1. monoclinic HfO2 in P21/c, interstitial Fe, charge +2, 2 unpaired electrons: GGA-PBEsol (remark: sensitive to a small gap between the defect's levels) Fe–O bond-stretching force constant (4 nearest O neighbours) 11.0 eV/Å², Fe–Hf bond-stretching force constant (2 nearest Hf neighbours) 7.1 eV/Å²